DFT results

gaseous Au(CO)⁺, singlet, cation of: carbonylgold by ωB97X-D3(BJ) => r(Au-C) 1.971 angstrom
dried amorphous SiO2, with strained, exposed Si and 1.4 free OH per nm², reaction Ge2H6 → GeH2(GeH3)* + H* (opening one of the surface's Si-O bonds), 1.45 nm² cell by rev-vdW-DF2//r²SCAN+rVV10 (remark: r2SCAN+rVV10 missed its lab check on barriers; one patch of a glass that a learned potential made; the slab has a lower form) => activation barrier from the adsorbed state 0.58 eV, saddle-point energy relative to the isolated reactants 0.11 eV
the gas-phase reaction MoO(NEtMe)4 → MoO(NEtMe)3 + NEtMe by ωB97M-V//PBE0-D3(BJ) (remark: not checked against measurements) => bond strength as the dissociation enthalpy at T = 298 K 130.9 kJ/mol, ΔG$_{rxn}$ at 298 K and 1 bar 60 kJ/mol, ΔG$_{rxn}$ at 500 K and 1 bar 13 kJ/mol, ΔG$_{rxn}$ at 700 K and 1 bar -32 kJ/mol
homogeneous gas-phase ligand-transfer reaction [Ni(allyl)(Cp)] + SiH$_{2}$Cl$_{2}$ → [NiH(Cp)] + SiHCl$_{2}$CH$_{2}$CHCH$_{2}$ by transition-state theory with Eckart tunneling on PBE0-D3(BJ)//ωB97X-D3(BJ) (remark: not checked against measurements; needs a change of spin, so may be far slower) => log10 of the triplet-channel high-pressure limiting rate coefficient in cm³ molecule⁻¹ s⁻¹ at 100 °C -23.8, log10 of the triplet-channel high-pressure limiting rate coefficient in cm³ molecule⁻¹ s⁻¹ at 200 °C -22.0, log10 of the triplet-channel high-pressure limiting rate coefficient in cm³ molecule⁻¹ s⁻¹ at 300 °C -20.7, log10 of the triplet-channel high-pressure limiting rate coefficient in cm³ molecule⁻¹ s⁻¹ at 400 °C -19.8
Hf$_{0.5}$Zr$_{0.5}$O$_{2}$, tetragonal, S.G. P42/nmc, 9.38% of cation sites occupied by Ti, unstressed, disorder represented by a single Zr$_{15}$Hf$_{14}$Ti$_{3}$O$_{64}$ quasirandom cell by HSE06 on r²SCAN+rVV10 geometries (remark: the same calculation in r2SCAN+rVV10 missed its lab check) => energy referenced to the polar Pca21 structure 22.9 meV per formula unit
B3 (zinc blende) Al$_{0.75}$Sc$_{0.25}$N containing 12.5 at.% substitutional Mg (cation-site basis) and 4.17% compensating V_N (N-site basis), unstressed, disorder represented by a single Al$_{30}$Sc$_{12}$Mg$_{6}$N$_{46}$ quasirandom cell by DFT (PBEsol) (remark: not checked against measurements) => E − E$_{wz}$ 106.3 meV per formula unit
Br/Ge(001)-(2×1), reaction H2(g) + Br* → H* + HBr(g) (exchange with a surface group; the two bonds swap partners) at a surface Ge atom, lateral cell area of 2.56 nm² by transition-state theory on rev-vdW-DF2//r²SCAN+rVV10 (remark: not checked against measurements) => log10 of the reaction rate per free site in s⁻¹ from the gas at 1 Torr and 300 °C -11.2, log10 of the reaction rate per free site in s⁻¹ from the gas at 1 Torr and 400 °C -9.0, log10 of the reaction rate per free site in s⁻¹ from the gas at 1 Torr and 500 °C -7.3
single gas-phase pair of neutral N and Mn atoms, lowest unrestricted SCF solution located by scalar-relativistic MP2 (remark: unlike r2SCAN's) => net number of unpaired electrons at 0.5 Å 0.00, net number of unpaired electrons at 0.7 Å 0.00, net number of unpaired electrons at 0.8 Å 0.00, net number of unpaired electrons at 1.4 Å 2
bixbyite In2O3 (space group Ia-3), K on In's site, S6-symmetric In site, charge -2, no free-carrier scattering, 1e20 defects/cm³ by PBEsol (partly with r²SCAN force constants) + T-matrix and Boltzmann transport (remark: the same calculation in r2SCAN missed its lab check on dopants that give free carriers; the defect's scattering is probably a little low; rough, as an atom is too loosely held to be harmonic) => lattice thermal conductivity at 300 K with a boundary scattering length of 20 nm 3.33 W/m-K, lattice thermal conductivity at 300 K with a boundary scattering length of 100 nm 5.40 W/m-K, lattice thermal conductivity at 300 K with a boundary scattering length of 1000 nm 8.96 W/m-K
amorphous phase of Si$_{2}$N$_{2}$O, reaction Si-N + H2 → Si-H + H-N of one molecule with one Si-N bond, for one 1.77 Å Si–N bond chosen for its low-energy transition state, attacked Si coordinated by 4 N, leaving N by 3 Si, Si–N–Si angles 120° and 132° to that bond by r²SCAN+rVV10 (remark: this method missed its lab check on reaction energies; a learned potential made the glass) => energy of reaction from the separated gas molecule and glass, negative when energetically favored 0.38 eV
polar Pca2₁ phase of HfO$_{2}$ with 6.25 cat.% Mg and compensating vacancies on 3.12% of O sites, unstressed, disorder represented by a single Hf$_{30}$Mg$_{2}$O$_{62}$ quasirandom cell by DFT (PBEsol) (remark: not checked against measurements) => Hill bulk modulus, B$_{H}$ 209 GPa, VRH shear modulus 99 GPa
wurtzite GaN (space group P63mc), La on Ga's site, neutral, 1e20 defects/cm³, 300 K, relaxation-time approximation by HSE06 (partly with r²SCAN force constants) + T-matrix and Boltzmann transport (remark: the same calculation in r2SCAN missed its lab check; from a small supercell, whose images affect the defect strongly) => 50% accumulation frequency of the lattice thermal conductivity 3.3 THz, phonon mean free path at 50% cumulative thermal conductivity 140 nm
cobalt at the Σ5 (210)[001] symmetric tilt grain boundary in fcc rhodium, replacing rhodium 2.8 Å from the grain-boundary plane, one solute atom for every 0.81 nm² by DFT (r2SCAN) (remark: this method missed its lab check) => segregation energy relative to a substitutional site in bulk Rh (negative = favorable segregation) -0.06 eV
bare W(110), reaction Mo(CO)6 → Mo(CO)5* + CO* at a full inhibitor layer of trimethylamine (bound by NMe3 → C3H8N* + ½ H2; 3.4 per nm²), 1.48 nm² cell, gas at 10 Pa by transition-state theory on rev-vdW-DF2//r²SCAN+rVV10 (remark: not checked against measurements; from a constrained structure, not a true saddle; other bonds change too; the inhibitors move aside, over an unknown barrier; the top may be a constrained point on the way into the layer; with estimated vibrations) => Arrhenius activation energy for reaction from the adsorbed state (250 °C) 0.86 eV, log10(k/s⁻¹) from the adsorbed state at 250 °C 2.1, decadic logarithm of the reverse reaction rate constant, k in s⁻¹, at 250 °C -27.5, decadic logarithm of the reaction probability per incident molecule at 250 °C -11.5
Cl at the Rh(111)/TaN(0001) coincidence interface with Ta-terminated WC-type TaN, 1.00 nm² of interface per solute atom, surface cell ratio 16:13, relative rotation 13.9°, residual TaN strain 1.5% / 1.5% by DFT (PBEsol) (remark: the same calculation in r2SCAN missed its lab check; an idealized interface, with no sites tried inside the TaN; the conductor would break within itself first) => ΔW$_{sep}$ per solute atom (Rice-Wang), solute on the Rh fracture surface, negative for embrittlement -4.34 eV
zinc-blende AlP (space group No. 216), N$_{P}$, charge-neutral by PBEsol (partly with r²SCAN force constants) + T-matrix and Boltzmann transport (remark: the same calculation in r2SCAN missed its lab check) => threshold defect concentration (10% decrease in lattice thermal conductivity κ$_{lat}$, 300 K) 2.5e+19 cm^-3, threshold defect concentration (50% decrease in lattice thermal conductivity κ$_{lat}$, 300 K) 4.4e+20 cm^-3
amorphous InGaZnO4 of low density (4.75 g/cm³), defect-free by HSE06 ΔSCF on r²SCAN geometries (remark: such values missed their lab check; a learned potential made the glass) => change in the mean binding-energy difference O 1s less In 3d (relative to crystalline In2O3, highest of 8 quenched samples) 0.20 eV, 1σ variation of the shift in mean ΔBE(O 1s − In 3d) across 8 quenched models 0.07 eV, change in the mean binding-energy difference O 1s less Zn 2p (relative to crystalline ZnO, mean over 8 quenched samples) -0.31 eV, change in the mean binding-energy difference O 1s less Zn 2p (relative to crystalline ZnO, lowest of 8 quenched samples) -0.46 eV, change in the mean binding-energy difference O 1s less Zn 2p (relative to crystalline ZnO, highest of 8 quenched samples) -0.19 eV, 1σ variation of the shift in mean ΔBE(O 1s − Zn 2p) across 8 quenched models 0.1 eV
reaction In(SH)(g) → In(g) + SH(g) by PBE0-D3(BJ)//ωB97X-D3(BJ) (remark: not checked against measurements) => dissociation energy at 0 K 3.19 eV
monoclinic HfO$_{2}$ (space group No. 14), F$_{O}$-H$_{i}$, O site type: 3 × Hf at mean 2.08 Å, spin polarization 1 μB at q = +1 and 0 μB at q = 0, metastable minimum used for q = +1 by hybrid DFT (HSE06) (remark: one charge is never the lowest (negative U); one vibration describes it poorly; the host also self-traps holes; such barriers missed their lab check, and real ones can be far lower) => classical hole-capture energy barrier from the crossing of the configuration-coordinate curves, initial charge 0 0.09 eV, activation barrier for capture of a hole at charge 0, Marcus model 0.00 eV
a free-standing (110) film of 8 cation layers cut from polar orthorhombic (Pca21) Hf0.5Zr0.5O2, polar axis c, Hf and Zr in alternate planes, with 2 × (O replaced by 2 F) on each face per 37 Å² cell by r²SCAN+rVV10 (remark: not checked against measurements) => bulk-referenced out-of-plane strain between cation planes 1 and 2 (labeled from the surface, two-face average) 3.8 %, bulk-referenced out-of-plane strain between cation planes 2 and 3 (labeled from the surface, two-face average) -1.7 %, bulk-referenced out-of-plane strain between cation planes 3 and 4 (labeled from the surface, two-face average) 2.5 %, bulk-referenced out-of-plane strain between cation planes 4 and 5 (labeled from the surface, two-face average) -1.2 %
zircon (ZrSiO$_{4}$), C$_{i}$, in the energetically most favorable arrangement on its migration route by DFT (PBEsol) (remark: a rival form or path lies close; not checked against measurements) => lowest diagonal component of the elastic dipole tensor in its principal axes, for charge state +4 and a Fermi level at the valence band edge (positive if it swells the crystal) 8.1 eV, middle eigenvalue of the elastic dipole tensor, charge state +4, E$_{F}$ at the valence band maximum (positive for lattice expansion) 11.4 eV, highest elastic dipole principal value for the defect with charge +4, Fermi level at the top of the valence band (expansion positive) 20.0 eV
Mo substituting for one Ru atom at a depth of 4.2 Å in Ru(0001) by BEEF-vdW on rescaled rev-vdW-DF2 geometries (remark: the same calculation in rev-vdW-DF2 missed its lab check on pure metals) => substitution energy of Mo for Ru relative to bulk Mo and bulk Ru -0.22 eV
amorphous In-Zn mixed oxide with a molar In-to-Zn ratio of 1:1, O atom (neighbours Zn at 1.99 Å (which has 3 O), In at 2.08 Å (5 O), In at 2.11 Å (5 O), Zn at 2.42 Å (4 O); 2.39 Å from the defect) at an O vacancy (charge 0; the missing O was bonded to 1 In and 3 Zn; nearest metals Zn at 1.5 Å, Zn at 1.7 Å, Zn at 1.7 Å, Zn at 2.7 Å and In at 3.0 Å) by r²SCAN with half a core hole (remark: such values missed their lab check; a learned potential made the glass; it may ionize in a larger cell; includes a lasting rearrangement of the glass) => defect-induced shift of the same atom's O K-edge onset -0.66 eV, O K-edge NEXAFS centroid shift referenced to the same atom without the defect -0.44 eV
gas-phase reaction e + Ge(OH)$_{2}$ → OH⁺ + Ge(OH) + 2e by B2GP-PLYP-D3(BJ)//ωB97X-D3(BJ) (remark: not checked against measurements) => thermochemical threshold at 0 K 17.46 eV
AlN(0001) surface terminated by NH$_{2}$ on three quarters of the top Al and by NH$_{3}$ on the remaining quarter, reaction Ru(PhEt)(Et-chd) → Ru(PhEt)* + Et-chd (Ru(PhEt)(Et-chd) = (1-ethyl-1,4-cyclohexadiene)(ethylbenzene)ruthenium), in-plane cell area 1.00 nm², pressure of the gas 10 Pa by transition-state theory on HSE06-D3(BJ)//r²SCAN+rVV10 (remark: r2SCAN+rVV10 missed its lab check on sticking probabilities; a lower path may exist; an upper limit; crowded by its periodic images; from a constrained structure, not a true saddle; the polar slab has an unscreened field; with estimated vibrations) => Arrhenius activation energy for reaction from the adsorbed state (250 °C) 2.14 eV, log10(k/s⁻¹) from the adsorbed state at 250 °C -10.1
gas-phase reaction Mo(OEt)6 + H2O → Mo(OH)(OEt)5 + EtOH by ωB97M(2)//PBE0-D3(BJ) (remark: not checked against measurements; the barrier from the reactants' complex may be much higher) => ΔH‡ (298 K), one step, relative to separated reactants 58.5 kJ/mol
a single Ru adatom on Ir(110) by r²SCAN+rVV10 (remark: this method missed its lab check on metal adatoms; the program warned about an electronic state; functionals disagree on its spin; the slab's magnetism may be an artefact) => adsorption energy referenced to the isolated gas-phase atom (negative if bound) -6.147 eV
zinc-blende SiGe, B$_{Si}$-V$_{Si}$, an ordered alloy, charge -1, spin 1, about Cs symmetry, nucleus: Si with 4 Ge at 2.40 to 2.42 Å, 2.42 Å from the atom with the most spin, mean of 2 alike by PBEsol on HSE06 geometries (remark: the isotropic part lacks core polarization) => isotropic hyperfine constant a(²⁹Si) -11.5 MHz, ²⁹Si anisotropic HFCC A$_{aniso}$ (A∥ = A$_{iso}$ + 2A_aniso) -2.71 MHz
O vacancy with 2 N in place of 2 O beside it near the interface of amorphous Al$_{2}$O$_{3}$ on amorphous InGa$_{3}$Zn$_{2}$O$_{8}$, 0.3 Å into the a-InGa$_{3}$Zn$_{2}$O$_{8}$ from interface 1 by DFT (r2SCAN) (remark: one site in one model; shallow levels aren't counted; the defect moves or rebonds away from this site; includes a wider rearrangement of the stack) => thermodynamically stable charge state with E$_{F}$ at the valence band maximum of amorphous InGa$_{3}$Zn$_{2}$O$_{8}$ 4 e, defect charge state with the Fermi level at the conduction band edge of amorphous InGa$_{3}$Zn$_{2}$O$_{8}$ 0.00 e
hydrogen at a Σ5 (001) twist grain boundary in face-centered cubic copper, interstitial impurity, 1.56 impurity atoms per nm² by DFT (r2SCAN) => minimum H–Cu separation 1.71 angstrom, Bader charge q$_{B}$ of the H impurity -0.26 e, change in grain boundary normal expansion with respect to the clean boundary 0.03 angstrom
HF-induced Si–Si bond scission in the silicon model cluster SiH$_{2}$(OH)–SiH$_{2}$OH in the aqueous phase, 3 additional explicit water molecules, 1 M etchant, associative mechanism by ωB97M-V/SMD//B3LYP-D4 (remark: this method missed its lab check) => Gibbs free energy of the product complex relative to the separated reactants at 25 °C -117.5 kJ/mol
amorphous HfO2 between TiN(001) electrodes with 5.2 more O per nm², Hf atom (bonded to 7 O at 2.04 to 2.35 Å; 2.8 Å from the defect's centre; 3.5 Å into the amorphous HfO2 from the electrode's outer plane) at H on O's site (2.6 Å into the amorphous HfO2 from the electrode's outer plane) in a stack by LAK ΔSCF on r²SCAN geometries (remark: atoms' shifts narrowly missed their lab check; one small model of the interface; the stack has a lower, rebuilt form; atoms move off their sites; a final state screened by an electron from the metal, up to 1 eV under the poorly screened one; the frozen core made Hf's shifts 21% too large in test molecules) => Hf 4f binding energy shift with respect to the same atom without the defect -0.10 eV